1. α-cristobalite SiO2(101) with 4.9 single Si-OH groups per nm², reaction O-SiMe3* + ZrCp(NMe2)3 → O-Zr(C5H5)(NMe2)2* + SiMe3(NMe2) (inhibitor's displacement; following O-H* + SiMe3(NMe2) → O-SiMe3* + HNMe2; the grafted Si is bonded to one O of the surface), 1.63 nm² cell: RPBE//r2SCAN+rVV10 (remark: not checked against measurements; includes a rearrangement after desorption) product desorption energy -2.75 eV